formula; symmetry; method; energy relative to the C2/m ordering with 50% unlike pairs [meV atom⁻¹]
Mg2ZnO3; C2/m; MACE-MPA-0 (machine-learned potential); 6.520